Simulation summary

* CH$_{2}$CHCHCCHCH adsorbate on Cu(111): rev-vdW-DF2 shortest adsorbate-to-substrate C–Cu bond distance 1.96 Å, maximum C–C bond distance in the adsorbate 1.44 Å